With rev-vdW-DF2, we obtain for neutral Ru_Rh in RuRh2Ga3 (space group P4/mmm) (simulation box of 24 atoms) an average DOS within approximately ±0.4 eV of the Fermi level of 0.397 states/eV per atom.